[PET-OMAD-S (machine-learned potential)] tetragonal Ba₃Ge₂ in P4₃2₁2, No. 96 (remark: without LO-TO splitting): top optical phonon = 192 cm⁻¹
[GGA-PBE] cubic CuRu in Pm-3m, No. 221: density of states within about 0.2 eV of the Fermi level = 1.297 states/eV per atom, mean Fermi velocity = 3.687 10⁵ m/s, shear modulus (Hill average) = 62.62 GPa, Young's modulus (Hill average) = 171.2 GPa, elastic constant C11 = 227.2 GPa, elastic constant C12 = 209.3 GPa
[HSE] tetragonal magnesium fluoride, (001) in-plane biaxial strain of -3.6%, no out-of-plane cell relaxation: calculated band gap = 9.83 eV [expt.: unstrained MgF2 (P42/mnm): band gap = 12.0 eV]
[DFT-LDA] hexagonal MnBC in P-6m2, No. 187: net moment = 1.08 μB per atom
[PBE+D3(BJ)] 3C-SiC in F-43m, +2% biaxial strain in the (001) plane, other dimensions held: energy relative to the unstrained cell = 13.01 meV/atom, mean in-plane stress, positive in tension = 9.733 GPa
[GGA-PBEsol] rock-salt NaBr in Fm-3m: static permittivity = 6.5 [expt.: static permittivity = 5.99 (at 2 MHz)]
[GGA-PBE] tetragonal MgZn₅Bi₄ in P-42m, No. 111: volume = 29.3 Å³ per atom
[SevenNet-0 (machine-learned potential)] rhombohedral MgZnSn₂O₆ in R3, No. 146: elastic constant C44 = 38.55 GPa, Poisson's ratio (Hill average) = 0.341, longitudinal speed of sound in a polycrystal = 5.961 km/s, transverse speed of sound in a polycrystal = 2.932 km/s, elastic Debye temperature = 430.2 K